Calculated properties

At the PW91 level, the Fe-Co-Ni compound FeCo2Ni [P4/mmm, #123] shows a density of states within about 0.4 eV of the Fermi level of 0.964 states/eV per atom, a spin polarisation near the Fermi level of -51.25 % and a largest spin moment on one atom of 2.691 μB. According to PBEsol, a neutral Pt-on-Cu antisite in PtCuAl2 [P4/mmm] (32-atom cell) has a density of states within about 0.4 eV of the Fermi level of 0.263 states/eV per atom.